GLLB-SC run on Ge3SSeTe (P3m1, No. 156) finished: mh* (harmonic average over directions) = 0.083 m_0
DFT (PBEsol) run on HfGeSi4N8 (Pm, No. 6), +1.2% (001) biaxial strain (remark: doubtful) finished: mh* (harmonic average over directions) = 1.393 m_0
DFT (PBEsol) run on chalcopyrite lithium indium selenide finished: mh* (harmonic average over directions) = 0.421 m_0
DFT (PBE) run on Sr4ScNbO8 (C2/m, No. 12) (remark: doubtful) finished: mh* (harmonic average over directions) = 1.809 m_0
DFT (PBEsol) run on Ga2Al2SbPAs2 (Ama2) finished: mh* (harmonic average over directions) = 0.170 m_0, relative energy vs. Fmm2 ordering = 12.00 meV per atom
optB88-vdW run on GeHf2N4 (P21/m, No. 11) (remark: doubtful) finished: mh* (harmonic average over directions) = 1.288 m_0
DFT (PBE) run on MgCd7Se3Te5 (Cm, No. 8) finished: mh* (harmonic average over directions) = 0.195 m_0
DFT (PBEsol) run on HgZn3S3Se (P3m1) finished: mh* (harmonic average over directions) = 0.296 m_0, G_Hill = 25.96 GPa, Young's modulus E in the Hill approximation = 69.13 GPa, elastic stiffness coefficient c11 = 100.5 GPa, elastic stiffness coefficient c12 = 51.39 GPa
PBE+D3(BJ) run on SnPbS4 (P3m1) finished: mh* (harmonic average over directions) = 0.794 m_0
DFT (PBE) run on ordered Hf0.75Zr0.25O2 (I-42m, No. 121), +2% biaxial strain parallel to (001), zero out-of-plane strain (remark: doubtful) finished: mh* (harmonic average over directions) = 1.456 m_0
DFT (r2SCAN) run on Pd3P2S8 (palladium thiophosphate) (P-3m1, No. 164) finished: mh* (harmonic average over directions) = 1.230 m_0
DFT (PBEsol) run on RbLiTa2O6 (Fm-3m, No. 225), under 7.5 GPa (remark: doubtful) finished: mh* (harmonic average over directions) = 1.468 m_0
DFT (r2SCAN) run on Pb2SSe (P4/nmm), +0.75% biaxial strain in the (001) plane finished: mh* (harmonic average over directions) = 0.154 m_0, E_strain = 1.357 meV per atom, mean biaxial stress (tension positive) = 1.055 GPa
DFT-LDA run on ordered Sn0.5Ge0.5S (Pm, No. 6) finished: mh* (harmonic average over directions) = 0.244 m_0, G_Hill = 27.94 GPa, Young's modulus E in the Hill approximation = 69.97 GPa, Poisson's ratio (Voigt–Reuss–Hill average) = 0.252, longitudinal acoustic velocity (polycrystalline average) = 4.069 km/s
DFT (PBE) run on TiGeO4 (P-421m, No. 113), keeping the SnGeO4 lattice finished: mh* (harmonic average over directions) = 1.849 m_0
DFT (r2SCAN) run on InAlO3 (R3c, No. 161) finished: mh* (harmonic average over directions) = 2.735 m_0
DFT (PBEsol) run on Tl2BiSbTe4 (C2/m, No. 12) (remark: doubtful: the gap is so narrow that the bands may be inverted) finished: mh* (harmonic average over directions) = 0.118 m_0
GFN1-xTB (tight binding) run on ordered Ge0.5Si2.5N4 (I-4, No. 82), -1.5% (001) biaxial strain (remark: doubtful) finished: mh* (harmonic average over directions) = 2.399 m_0
SCAN run on SnGeSe2 (Cmc21) finished: mh* (harmonic average over directions) = 0.299 m_0
rev-vdW-DF2 run on MgPb3O4 (I4mm, No. 107) (remark: doubtful) finished: mh* (harmonic average over directions) = 3.165 m_0
rVV10 run on GeBi2Sb2Te7 (P3m1, No. 156) (remark: doubtful: the gap is so narrow that the bands may be inverted) finished: mh* (harmonic average over directions) = 0.075 m_0
r²SCAN+D4 run on Mg2CdZn3O6 (P3m1), +1.2% biaxial strain in the (11-20) plane finished: mh* (harmonic average over directions) = 1.176 m_0
DFT (r2SCAN) run on VHf2NbO8 (I-4, No. 82) (remark: doubtful) finished: mh* (harmonic average over directions) = 4.143 m_0, highest spin moment of any atom = 1.496 μ_B
DFT (PBE) run on alpha-silicon nitride finished: mh* (harmonic average over directions) = 1.419 m_0
DFT-LDA run on HfWO5 (I4mm, No. 107), keeping the TiWO5 lattice (remark: doubtful) finished: mh* (harmonic average over directions) = 1.520 m_0
DFT (PBE) run on LaLuO3 (lanthanum lutetium oxide) (C2/m, No. 12), +1.5% strain along [010], no Poisson relaxation (remark: doubtful) finished: mh* (harmonic average over directions) = 2.442 m_0
PW91 run on WSe3 (tungsten triselenide) (P4/ncc, No. 130) finished: mh* (harmonic average over directions) = 1.135 m_0
DFT (r2SCAN) run on Na2SiBrI5 (I4mm, No. 107) (remark: doubtful) finished: mh* (harmonic average over directions) = 0.975 m_0
DFT (PBEsol) run on NaIO2H2 (Cmcm, No. 63) (remark: doubtful) finished: mh* (harmonic average over directions) = 1.042 m_0
DFT (r2SCAN) run on Ru2Ge3 (P-4c2), +1.5% biaxial strain in the (001) plane, other dimensions held finished: mh* (harmonic average over directions) = 0.296 m_0, E_strain = 8.705 meV per atom, mean biaxial stress (tension positive) = 6.180 GPa
GFN1-xTB (tight binding) run on W2Mo2S7Se (P3m1) (remark: doubtful: it relaxed to a cell whose proportions differ from the given one's by over 8%) finished: mh* (harmonic average over directions) = 0.803 m_0, G_Hill = 31.19 GPa, Young's modulus E in the Hill approximation = 79.35 GPa, elastic stiffness coefficient c11 = 174.2 GPa, elastic stiffness coefficient c12 = 37.37 GPa
revPBE+D3 run on BiSbSe2Te (R3m, No. 160) finished: mh* (harmonic average over directions) = 0.163 m_0